Calculated properties

LuRuCdH$_6$ (space group R3m); PBEsol; net spin moment 0.00 μ_B/atom
(S$_4$)(BBr$_4$)$_2$ (space group C2/m); r2SCAN+D4; net spin moment 0.00 μ_B/atom
K2PdBrF3 (space group Amm2); r2SCAN+rVV10; net spin moment 0.00 μ_B/atom
HgFeO$_3$ (space group R-3c); r2SCAN; net spin moment 0.80 μ_B/atom
Eu$_2$O$_2$H (space group R3m); PBE; net spin moment 2.80 μ_B/atom
CaHfO$_3$ (space group R-3); r2SCANh; net spin moment 0.00 μ_B/atom
K$_3$SbS$_3$ (space group R3m); r2SCAN; net spin moment 0.00 μ_B/atom
V2O5 (space group Cc); r2SCAN; net spin moment 0.00 μ_B/atom